First-principles data

bare rutile GeO2(110), ordered monolayer of the phosphonic acid C4H11O3P (R-PO(OH)2 → RPO3H* + H*, R = butyl, H* on a surface anion)
functional: BEEF-vdW on rev-vdW-DF2 geometries
remark: not checked against measurements; sensitive to the slab's thickness; a small difference, which magnifies errors; at one density or more, not every molecule is bonded to the surface; at one density or more, protons moved, so the layer isn't quite the equation's product; at one density or more, a proton has passed between the heads, so the equation gives their average form
reaction energy per additional molecule as coverage goes from 3.74 to 4.20 nm⁻² (negative if favourable): -0.5 eV

bare monoclinic ZrO2(-111), ordered monolayer of the carboxylic acid C12H24O2 (R-COOH → RCOO* + H*, R = undecyl, H* on a surface anion)
functional: r2SCAN+rVV10 on rev-vdW-DF2 geometries
remark: not checked against measurements; a small difference, which magnifies errors
reaction energy per additional molecule as coverage goes from 2.25 to 4.51 nm⁻² (negative if favourable): -2.6 eV

bare Ta(110), ordered monolayer of the thiol C7H8S (R-SH → RS* + ½ H2, R = benzyl)
functional: rev-vdW-DF2
remark: not checked against measurements; a small difference, which magnifies errors; at one density or more, a packing with broken molecules is lower, so the layer may not last
reaction energy per additional molecule as coverage goes from 4.35 to 5.21 nm⁻² (negative if favourable): -1.6 eV

bare tetragonal SrTiO3(001), SrO-ended, ordered monolayer of the sulfonic acid C6H6O3S (R-SO3H → RSO3* + H*, R = phenyl, H* on a surface anion)
functional: BEEF-vdW on rev-vdW-DF2 geometries
remark: not checked against measurements; a small difference, which magnifies errors; at one density or more, includes a rearrangement of the surface
reaction energy per additional molecule as coverage goes from 3.30 to 4.95 nm⁻² (negative if favourable): -0.7 eV

bare Ni(111) substrate, ordered monolayer of the carboxylic acid C12H24O2 (R-COOH → RCOO* + ½ H2, R = undecyl)
functional: rev-vdW-DF2
remark: not checked against measurements; a small difference, which magnifies errors
reaction energy per additional molecule as coverage goes from 3.85 to 4.81 nm⁻² (negative if favourable): -1.8 eV
reaction energy per additional molecule as coverage goes from 4.81 to 5.50 nm⁻² (negative if favourable): -1.2 eV

hydroxylated α-Al2O3(0001), with 15.3 bridging OH per nm², ordered monolayer of the aminosilane C16H34F3NSi (O-H* + R-SiMe2(NMe2) → O-SiMe2R* + HNMe2, R = 12,12,12-trifluorododecyl)
functional: rev-vdW-DF2
remark: not checked against measurements; a small difference, which magnifies errors
reaction energy per additional molecule as coverage goes from 2.04 to 2.56 nm⁻² (negative if favourable): -1.2 eV
reaction energy per additional molecule as coverage goes from 2.56 to 3.41 nm⁻² (negative if favourable): 2.5 eV

pristine NiAl(110), ordered monolayer of the thiol C6HF5S (R-SH → RS* + ½ H2, R = pentafluorophenyl)
functional: BEEF-vdW on rev-vdW-DF2 geometries
remark: not checked against measurements; a small difference, which magnifies errors
reaction energy per additional molecule as coverage goes from 2.89 to 3.46 nm⁻² (negative if favourable): -1.1 eV
reaction energy per additional molecule as coverage goes from 3.46 to 4.33 nm⁻² (negative if favourable): -0.4 eV

adsorbate-free rutile-type TiO<sub>2</sub>(110), ordered monolayer of the phosphonic acid C18H39O3P (R-PO(OH)2 → RPO3H* + H*, R = octadecyl, H* on a surface anion)
functional: r2SCAN+rVV10 on rev-vdW-DF2 geometries
remark: not checked against measurements; sensitive to the slab's thickness; a small difference, which magnifies errors; at one density or more, not every molecule is bonded to the surface; at one density or more, protons moved, so the layer isn't quite the equation's product
reaction energy per additional molecule as coverage goes from 3.49 to 5.23 nm⁻² (negative if favourable): -2.3 eV

pristine TiN(100), ordered monolayer of the phosphonic acid C6H6F9O3P (R-PO(OH)2 → RPO3H* + ½ H2, R = 1H,1H,2H,2H-perfluorohexyl)
functional: r2SCAN+rVV10 on rev-vdW-DF2 geometries
remark: not checked against measurements; a small difference, which magnifies errors
reaction energy per additional molecule as coverage goes from 2.80 to 3.20 nm⁻² (negative if favourable): -5.7 eV
reaction energy per additional molecule as coverage goes from 3.20 to 3.74 nm⁻² (negative if favourable): -4.6 eV

β-Ga<sub>2</sub>O<sub>3</sub>, clean (010) surface, ordered monolayer of the phosphonic acid C6H7O3P (R-PO(OH)2 → RPO3H* + H*, R = phenyl, H* on a surface anion)
functional: r2SCAN+rVV10 on rev-vdW-DF2 geometries
remark: not checked against measurements; the uncoated surface has a lower, rebuilt form; a small difference, which magnifies errors; at one density or more, protons moved, so the layer isn't quite the equation's product; at one density or more, includes a rearrangement of the surface
reaction energy per additional molecule as coverage goes from 1.46 to 2.91 nm⁻² (negative if favourable): -4.2 eV
reaction energy per additional molecule as coverage goes from 2.91 to 4.37 nm⁻² (negative if favourable): -2.3 eV

pristine ZrN(100), ordered monolayer of the carboxylic acid C9H18O2 (R-COOH → RCOO* + ½ H2, R = octyl)
functional: rev-vdW-DF2
remark: not checked against measurements; a small difference, which magnifies errors
reaction energy per additional molecule as coverage goes from 3.18 to 3.82 nm⁻² (negative if favourable): -3.7 eV
reaction energy per additional molecule as coverage goes from 3.82 to 4.77 nm⁻² (negative if favourable): -3.5 eV

hydroxylated rutile SnO2(110), with 4.7 terminal OH and 4.7 bridging OH per nm², ordered monolayer of the silanetriol C10H7F17O3Si (O-H* + R-Si(OH)3 → O-Si(OH)2R* + H2O, R = 1H,1H,2H,2H-perfluorodecyl)
functional: rev-vdW-DF2
remark: not checked against measurements; sensitive to the slab's thickness; the silanes aren't cross-linked; a small difference, which magnifies errors
reaction energy per additional molecule as coverage goes from 2.33 to 3.11 nm⁻² (negative if favourable): -1.3 eV